First-principles data

With r²SCAN, we obtain for Sn replacing C in beta-silicon carbide (charge +2, 2 unpaired electrons) (remark: rough, as its electronic state depends on the k-points) an on-site force constant of Sn (softest direction) of 17.1 eV/Å², an on-site force constant of Sn (intermediate direction) of 17.1 eV/Å² and an on-site force constant of Sn (stiffest direction) of 26.1 eV/Å².